Simulation summary

| formula | space group | case | method | result |
|---|---|---|---|---|
| GaInSc2N4 | Amm2, no. 38 | - | DFT (r2SCAN) | static ε_r 11.9 |
| Al5P4Sb | I-4, no. 82 | (001) biaxial strain, ε = -3% | DFT (PBEsol) | volume 21.3 Å3/atom |
| TlKO2 | P-3m1, no. 164 | - | hybrid DFT (HSE06) | theoretical lowest direct bandgap 2.187 eV |
| Ir7Ta | Fm-3m, no. 225 | - | DFT (r2SCAN) | formation energy per atom -0.32 eV/atom |
| Ag2LaSrSi2 | P-3m1, no. 164 | - | hybrid DFT (HSE06) | minimum optical phonon frequency ω_min at the Γ point (imaginary modes negative) 81.14 cm^-1 |
| Zn2RuLa3 | P4/mmm, no. 123 | (001) biaxial strain, ε = -2.4% | DFT (r2SCAN) | volume 24.7 Å3/atom |
| PdFe4Zr | F-43m, no. 216 | - | DFT (PBEsol) | magnetic moment 1.28 μB/atom |
| PbS2 | I4/mcm | - | DFT (r2SCAN) | cell length a 6.152 Å; lattice parameter c 7.554 Å; D_calc 6.303 g/cm³; average nearest-neighbor distance 2.418 Å; mean Pb–neighbor distance (8 nearest neighbors) 3.096 Å |